Computed values

1. sphalerite-type CdTe, vacancy–Ag complex (V_Te–Ag_Cd), charge +1, atom: Te with 1 Ag at 2.71 Å and 3 Cd at 2.80 to 2.82 Å, 2.7 Å from the defect: PBEsol ΔSCF on r2SCAN geometries (remark: such values missed their lab check, which had only other elements) Te 3d XPS chemical shift relative to the defect-free host 0.05 eV